We ran r²SCAN on the niobium nickel germanide NbNi₁₂Ge₃ (No. 123) and found that its mean Bader charge (Nb) is 1.29 e, its mean Bader charge (Ni) is -0.15 e and its mean Bader charge (Ge) is 0.19 e.